Crystal  System  Theory  Remark  Result
amorphous gallium-zinc oxide (2:1 Ga:Zn)  Ga atom (bonded to 4 O; 3.72 Å from the defect) at interstitial H (charge +1; as a hydroxyl; nearest metals Ga at 2.4 Å, Zn at 2.5 Å, Zn at 2.6 Å, Ga at 2.7 Å and Ga at 3.0 Å)  LAK on r2SCAN geometries  such values missed their lab check; a learned potential made the glass; includes a lasting rearrangement of the glass  ⁷¹Ga quadrupole coupling constant (C_Q) 8.1 MHz
amorphous indium-gallium oxide (1:5 In:Ga)  Ga atom (with a share of the trapped electrons; neighbours O at 1.84, 1.91 and 1.97 Å; nearest metal Ga at 2.43 Å; 1.39 Å from the defect) at an O vacancy with one H 2.9 Å away (charge -1; as H on metal; the missing O was bonded to 4 Ga; the metals nearest to the vacant site are Ga at 1.4 Å, Ga at 1.5 Å, Ga at 2.4 Å, Ga at 3.5 Å and Ga at 3.8 Å)  DFT-r2SCAN  such values missed their lab check; a learned potential made the glass; metals trap two of the electrons, and in HSE06 such forms are almost never as stable as charge +1; the sign means little, as η is near 1  ⁷¹Ga quadrupole coupling constant (C_Q) -24.3 MHz; quadrupolar asymmetry parameter η_Q 0.93
amorphous phase of In-Ga-Zn-O with 1:4:1 cation stoichiometry  Ga atom (bonded to 5 O at 1.89 to 1.97 Å), quenched, defect-free, sample ID 7  DFT-r2SCAN  such values missed their lab check; a learned potential made the glass  ⁷¹Ga quadrupole coupling constant (C_Q) -20.5 MHz; quadrupolar asymmetry parameter η_Q 0.56
amorphous Ga2O3  Ga atom (bonded to 5 O; 2.81 Å from the defect) at interstitial H (charge -1; as a hydroxyl; nearest metals Ga at 2.4 Å, Ga at 2.5 Å, Ga at 2.7 Å, Ga at 2.7 Å and Ga at 2.8 Å)  DFT-r2SCAN  such values missed their lab check; a learned potential made the glass; metals trap two of the electrons  ⁷¹Ga quadrupole coupling constant (C_Q) 20.0 MHz; quadrupolar asymmetry parameter η_Q 0.34
amorphous gallium-zinc oxide (1:1 Ga:Zn)  Ga atom (bonded to 4 O; 2.94 Å from the defect) at an O vacancy holding one H (charge -1; as H on metal; the missing O was bonded to 1 Ga and 2 Zn; nearest metals Zn at 1.5 Å, Zn at 2.1 Å, Ga at 2.7 Å, Ga at 2.9 Å and Ga at 3.4 Å)  DFT-r2SCAN  such values missed their lab check; a learned potential made the glass; metals trap two of the electrons  ⁷¹Ga quadrupole coupling constant (C_Q) -10.7 MHz; quadrupolar asymmetry parameter η_Q 0.72
amorphous indium-gallium oxide (1:2 In:Ga)  Ga atom (bonded to 4 O; 2.52 Å from the defect) at an O vacancy holding two H (charge +2; as one H on metal and a hydroxyl; the missing O was bonded to 2 Ga; nearest metals Ga at 1.8 Å, Ga at 2.0 Å, Ga at 2.7 Å, In at 3.3 Å and In at 3.5 Å)  LAK on r2SCAN geometries  such values missed their lab check; a learned potential made the glass  ⁷¹Ga quadrupole coupling constant (C_Q) -19.9 MHz
amorphous phase of In-Ga-Zn-O with 1:2:1 cation stoichiometry  Ga atom (bonded to 4 O; 3.97 Å from the defect) at an O vacancy (charge 0; the missing O was bonded to 1 In and 2 Ga; nearest metals Ga at 1.6 Å, In at 1.9 Å, Ga at 2.4 Å, Zn at 2.8 Å and In at 3.6 Å)  HSE06 on r2SCAN geometries  such values missed their lab check; a learned potential made the glass  ⁷¹Ga quadrupole coupling constant (C_Q) -18.6 MHz
amorphous gallium-zinc oxide (5:1 Ga:Zn)  Ga atom (with a share of the trapped electrons; neighbours O at 1.86, 1.87 and 1.91 Å; nearest metal Ga at 2.40 Å; 2.39 Å from the defect) at interstitial H (charge -1; as a hydroxyl; nearest metals Ga at 2.3 Å, Ga at 2.4 Å, Ga at 2.4 Å, Zn at 2.7 Å and Ga at 3.1 Å)  DFT-r2SCAN  such values missed their lab check; a learned potential made the glass; metals trap two of the electrons; includes a lasting rearrangement of the glass  ⁷¹Ga quadrupole coupling constant (C_Q) -23.7 MHz; quadrupolar asymmetry parameter η_Q 0.45